Simulation summary

Within phonons at Γ and the response to a field (r2SCAN), Be₂CuBS₄ (Pmn2₁) is found to have a relative permittivity εr (static, AMSET input) of 7.8 and an effective polar optical phonon energy of 74 meV.